Computed values

With PBEsol+D3(BJ), we obtain for ordered SnS0.75Se1.25 (Cm, no. 8) (ε_biax = +2% in the (100) plane, all other strains zero) (remark: doubtful) a mean electron mass of 0.30 electron masses.

Experiment gives AuAl2 (Fm-3m) a formation enthalpy of -30.2 kcal/mol (298 K). With PET-OMat-S (machine-learned potential), we obtain for AuAl2 (P-3m1) an energy of formation of -0.22 eV per atom.

With LDA, we obtain for PtBrCl (Cc, no. 9) a hole mass (harmonic mean over directions) of 1.668 m_e.

With PET-MAD-S 1.6 (machine-learned potential), we obtain for Zn6SSe5 (P3m1, no. 156) (remark: without LO-TO splitting) a top optical phonon of 315 cm⁻¹.

With PET-OMAD-S (machine-learned potential), we obtain for GeSi6C7 (R3m, no. 160) a shear modulus (Hill average) of 169.5 GPa, a Young's modulus (Hill average) of 399.9 GPa, an elastic constant C11 of 456.1 GPa, an elastic constant C12 of 109.0 GPa, an elastic constant C13 of 58.93 GPa and an elastic constant C33 of 506.3 GPa.

Calculations on FeTe2 (P-3m1, no. 164) with r²SCAN yield a density of states within about 0.2 eV of the Fermi level of 0.955 states/eV per atom, a mean Fermi velocity of 2.993 10⁵ m/s, a spin polarisation near the Fermi level of -41.61 % and a largest spin moment on one atom of 2.025 μB.

With r²SCAN, we obtain for B2 HfCo (Pm-3m, no. 221) (remark: not the ground state) a density of states within about 0.2 eV of the Fermi level of 0.404 states/eV per atom, a mean Fermi velocity of 5.940 10⁵ m/s, a spin polarisation near the Fermi level of 63.96 % and a largest spin moment on one atom of 1.313 μB.

With GGA-PBE, we obtain for AlGa2ScS6 (Cm, no. 8) (3 GPa) a mean electron mass of 0.47 electron masses.